An S atom (bonded to 2 H, and to Ga of the surface; donating an H bond to O) of intact adsorbed H2S on bare amorphous InGaZnO4 (coverage 0.86 per nm²) was studied in r²SCAN+rVV10 (remark: one small patch, and a learned potential made the glass; at best metastable, as a reacted form is lower), where its minimum bond distance r_min(S–H) equals 1.35 Å, its length of the longest sulfur–hydrogen bond equals 1.37 Å, its interatomic distance of the S-Ga bond (adsorbate to substrate) equals 2.60 Å, its H···O hydrogen-bond length (as donor) equals 1.87 Å and its height z (z = 0 at the top heavy atom of the adsorbate-free surface) equals -0.2 Å.
Within r²SCAN+rVV10, an S atom (bonded to 2 H, and to 2 Ni of the surface) of intact adsorbed H2S on clean (010)-oriented NiSi surface (Pnma convention, b shorter than a and c) (at a coverage of 0.89/nm²) (remark: the thin slab distorts; the surface is metastable, as it has a lower form; at best metastable, as a reacted form is lower; a bond of the surface opens) is found to have a minimum bond distance r_min(S–H) of 1.35 Å, a length of the longest sulfur–hydrogen bond of 1.36 Å, a distance from S to the nearest surface Ni atom of 2.17 Å, a longest S–Ni(surf) bond length of 2.19 Å and a height z (z = 0 at the top heavy atom of the adsorbate-free surface) of 1.7 Å.